Simulation summary

transition-state theory on optB88-vdW//r2SCAN+rVV10 run on hydroxyl-covered (1̄11) face of monoclinic-phase HfO₂ with 2.3 singly coordinated and 2.3 bridging OH species per nm², reaction O-H* + HfCp(NMe2)3 → O-Hf(C5H5)(NMe2)2* + HNMe2 (HfCp(NMe2)3 = (cyclopentadienyl)tris(dimethylamido)hafnium), A = 1.31 nm², P = 10 Pa (remark: not checked against measurements) finished: activation energy from the local Arrhenius slope for gaseous product desorption at 250 °C = 0.63 eV, decadic logarithm of the rate constant for release of the gaseous product from the surface in s⁻¹ at 250 °C = 12.4
transition-state theory on optB88-vdW//r2SCAN+rVV10 run on Si(100)(2×1) saturated with one OH/H pair per dimer (all OH on one side of the row), reaction Si-H* + MoCl5 → Si-Cl* + MoHCl4 at a full inhibitor layer of (dimethylamino)trimethylsilane (bound by SiMe3(NMe2) + H* → SiC3H9* + C2H7N; 3.4 per nm²), less one molecule per cell,, A = 1.18 nm², P = 10 Pa (remark: not checked against measurements; an unconfirmed saddle; with estimated vibrations) finished: log10 of the backward rate constant (s⁻¹) at 400 °C = 4.5, lg of the reactive collision probability at the surface at 400 °C = -6.1
r2SCAN+rVV10 run on clean TiN(100), reaction Mo(cht)(CO)3 → C10H7MoO3* + H* (by C-H scission, on the surface's metal atoms; Mo(cht)(CO)3 = tricarbonyl(cycloheptatriene)molybdenum) at a full inhibitor layer of trimethoxy(propyl)silane (bound by Si(nPr)(OMe)3 → SiC5H13O2* + CH3O*; 1.7 per nm²), cell footprint 1.78 nm² (remark: an unconfirmed saddle) finished: partial charge of the reacting C atom at the transition state from Bader analysis = -0.33 e, partial charge of the reacting H atom at the transition state from Bader analysis = -0.35 e
r2SCAN+rVV10 run on clean Ru(0001), reaction CoCp2 → Co(C5H5)* + C5H5* (CoCp2 = bis(cyclopentadienyl)cobalt) at a full inhibitor layer of bis(dimethylamino)dimethylsilane (bound by SiMe2(NMe2)2 → SiC6H17N2* + ½ H2; 1.9 per nm²), cell footprint 1.57 nm² (remark: not checked against measurements; from a constrained structure, not a true saddle; the inhibitors move aside, over an unknown barrier) finished: TS energy relative to separated reactants = -0.09 eV, transition-state energy relative to the adsorbed state = 0.65 eV, E_TS(inhibited) − E_TS(uninhibited), each at its best site = 1.46 eV
HSE06-D3(BJ)//r2SCAN+rVV10 run on amorphous MoO3 with 4.1 OH per nm² (a model of molybdenum's native oxide), carrying the product of O-H* + Ru(tmm)(CO)3 → O-Ru(CO)3(tmm·H)*, H2 adsorbed, cell footprint 1.46 nm² (remark: not checked against measurements; one patch of a glass that a learned potential made) finished: adsorption energy of the intact molecule, negative when bound = -0.23 eV
r2SCAN+rVV10 run on bare W(110), reaction [C4H7O]* + MoF6 → F* + [C4H7O]MoF5* at a full inhibitor layer of butanal (bound by butanal → C4H7O* + ½ H2; 4.0 per nm²), 1.48 nm² cell (remark: not checked against measurements) finished: ΔE, separated reactants → adsorbed products = -1.93 eV
r2SCAN+rVV10 run on clean Cu(111), reaction [C6H5O]* + HfCl4 → Cl* + [C6H5O]HfCl3 at a full inhibitor layer of phenol (bound by phenol → C6H5O* + ½ H2; 4.7 per nm²), cell footprint 1.48 nm² (remark: not checked against measurements) finished: ΔE, separated reactants → adsorbed products = -1.13 eV, energy of the separated products relative to the separated reactants = -0.29 eV
transition-state theory on r2SCAN+rVV10 run on hydroxylated m-ZrO₂(1̄11) with 4.5 × 10¹⁴ bridging OH/cm², reaction O-H* + Ru(EtCp)(NC4H4) → O-Ru(NC4H4)* + EtCpH (Ru(EtCp)(NC4H4) = (ethylcyclopentadienyl)(pyrrolyl)ruthenium), A = 1.33 nm², P = 10 Pa (remark: this method missed its lab check on sticking probabilities; a higher saddle may lie on the way; an upper limit) finished: log10(r_net / s⁻¹) per site at 150 °C, competing reactions neglected = -12.6, log10(r_net / s⁻¹) per site at 250 °C, competing reactions neglected = -6.7, log10(r_net / s⁻¹) per site at 350 °C, competing reactions neglected = -4.7, log10(r_net / s⁻¹) per site at 450 °C, competing reactions neglected = -3.9
transition-state theory on rev-vdW-DF2//r2SCAN+rVV10 run on clean Ir(111), bis(ethylcyclopentadienyl)ruthenium adsorbed on a full inhibitor layer of aniline (bound by aniline → aniline*; 1.3 per nm²), less one molecule per cell,, A = 1.59 nm², P = 10 Pa (remark: not checked against measurements; with estimated vibrations) finished: log10 of the fractional coverage of physisorbed or chemisorbed intact molecules in equilibrium with the gas at 250 °C, not counting reactions = -4.8
RPBE//r2SCAN+rVV10 run on clean Ta(110), reaction Ru(tmm)(CO)3 → C7H5O3Ru* + H* (by C-H scission; Ru(tmm)(CO)3 = tricarbonyl(trimethylenemethane)ruthenium), cell footprint 1.23 nm² (remark: not checked against measurements) finished: ΔE, separated reactants → adsorbed products = -5.08 eV
ωB97M-V//r2SCAN+rVV10 run on α-cristobalite SiO₂(101) surface with a single-silanol density of 4.9 nm⁻², reaction O-H* + Mo(PhEt)2 → O-Mo(PhEt)(PhEt·H)* (Mo(PhEt)2 = bis(ethylbenzene)molybdenum), cell footprint 1.63 nm² (remark: not checked against measurements) finished: ΔE, separated reactants → adsorbed products = -0.63 eV
rev-vdW-DF2//r2SCAN+rVV10 run on AlN(0001), with NH2 on three in four of the top Al atoms and NH3 on the rest, carrying the product of N-H* + MoO2(acac)2 → N-MoO(OH)(acac)2*, reaction MoO(OH)(acac)2* + H2 → (MoO(OH)(acac)2·H2)* (with its H-H bond parted), 1.00 nm² cell (remark: not checked against measurements; the path was followed in a higher electronic state; the polar slab has an unscreened field; the precursor's own reaction is doubtful; the reference surface relaxed to a lower form) finished: transition-state energy relative to the adsorbed state = 1.62 eV, TS energy relative to separated reactants = 1.49 eV
transition-state theory on rev-vdW-DF2//r2SCAN+rVV10 run on disordered RuO2 layer on Ru(0001), with 3.8 OH per nm² (a model of ruthenium's native oxide), reaction O-[C3H9Si]* + Ru(EtCp)2 → O-Ru(EtCp)* + [C3H9Si]EtCp (Ru(EtCp)2 = bis(ethylcyclopentadienyl)ruthenium) at a full inhibitor layer of (dimethylamino)trimethylsilane (bound by SiMe3(NMe2) + H* → SiC3H9* + C2H7N; 2.5 per nm²), 1.57 nm² cell, gas at 10 Pa (remark: not checked against measurements; from a constrained structure, not a true saddle; its electronic state is in doubt; one patch of a glass that a learned potential made; with estimated vibrations) finished: log10[k(250 °C)/s⁻¹] for the adsorbed precursor state reacting = -28.8
rev-vdW-DF2//r2SCAN+rVV10 run on clean Mo(110), reaction Ta(NtBu)(NMe2)3 → C10H26N4Ta* + H* (by C-H scission; Ta(NtBu)(NMe2)3 = (tert-butylimido)tris(dimethylamido)tantalum) at a full inhibitor layer of aniline (bound by aniline → C6H6N* + ½ H2; 2.6 per nm²), cell footprint 1.54 nm² (remark: not checked against measurements; an unconfirmed saddle) finished: TS energy relative to separated reactants = 1.04 eV, transition-state energy relative to the adsorbed state = 1.85 eV, E_TS(inhibited) − E_TS(uninhibited), each at its best site = 4.01 eV
transition-state theory on HSE06-D3(BJ)//r2SCAN+rVV10 run on rutile SnO₂(110) with 4.7 nm⁻² terminal OH and 4.7 nm⁻² bridging OH, reaction O-H* + HfCl4 → O-HfCl3* + HCl, A = 1.29 nm², P = 10 Pa (remark: r2SCAN+rVV10 missed its lab check on sticking probabilities; sensitive to the slab's thickness) finished: Arrhenius activation energy of the reaction from the adsorbed state at 250 °C = 0.79 eV, log10[k(250 °C)/s⁻¹] for the adsorbed precursor state reacting = 4.3, log10 of the backward rate constant (s⁻¹) at 250 °C = 10.3, lg of the reactive collision probability at the surface at 250 °C = 0.0
HSE06-D3(BJ)//r2SCAN+rVV10 run on Si₀.₅Ge₀.₅(100):OH,H with OH on Si and H on Ge in each dimer, alternating sides along the row, reaction MoO2Cl2 → MoOCl2(H)* + O* (in which the surface's Si-Ge bond parts, with what it took from the surface in brackets, with further changes of bonds), cell footprint 1.22 nm² (remark: r2SCAN+rVV10 missed its lab check on barriers; a lower, reacted state exists; one random arrangement of the alloy) finished: transition-state energy relative to the adsorbed state = 1.07 eV
transition-state theory on optB88-vdW//r2SCAN+rVV10 run on a-Si₃N₄ with 4.3 NH₂/nm² and 4.3 NH/nm², reaction [C2H4S2]H* + Hf(NMe2)4 → [C2H4S2]Hf(NMe2)3* + HNMe2 (Hf(NMe2)4 = tetrakis(dimethylamido)hafnium) at a full inhibitor layer of 1,2-ethanedithiol (bound by ethanedithiol + NH2* → C2H5S2* + NH3; 3.4 per nm²), A = 1.16 nm², P = 10 Pa (remark: not checked against measurements; its edge-sharing tetrahedra may be unusually reactive; one patch of a glass that a learned potential made; the reference layer relaxed to a lower form; the slab has a lower form; the top may be a constrained point on the way into the layer; with estimated vibrations) finished: log10(r_net / s⁻¹) per site at 150 °C, competing reactions neglected = 4.1, log10(r_net / s⁻¹) per site at 250 °C, competing reactions neglected = 4.0, log10(r_net / s⁻¹) per site at 350 °C, competing reactions neglected = 3.3
optB88-vdW//r2SCAN+rVV10 run on hydroxylated wurtzite ZnO(0001), with 5.6 bridging OH per nm², MoO2Cl2 adsorbed on a full inhibitor layer of (dimethylamino)trimethylsilane (bound by SiMe3(NMe2) + H* → SiC3H9* + C2H7N; 2.8 per nm²), 1.44 nm² cell (remark: not checked against measurements; the polar slab has an unscreened field) finished: adsorption energy of the intact molecule, negative when bound = -0.36 eV
transition-state theory on HSE06-D3(BJ)//r2SCAN+rVV10 run on amorphous TiO2 with 4.1 OH per nm², reaction O-H* + Ru(EtCp)(NC4H4) → O-Ru(EtCp)* + pyrrole (Ru(EtCp)(NC4H4) = (ethylcyclopentadienyl)(pyrrolyl)ruthenium), 1.46 nm² cell, gas at 10 Pa (remark: r2SCAN+rVV10 missed its lab check on sticking probabilities; one patch of a glass that a learned potential made) finished: log10(r_net / s⁻¹) per site at 150 °C, competing reactions neglected = 0.0